Calculated properties

With HSE06+D3, we obtain for GaClBrI (space group P21/m) an average of the 3 shortest interatomic distances from the Ga site of 2.276 Å.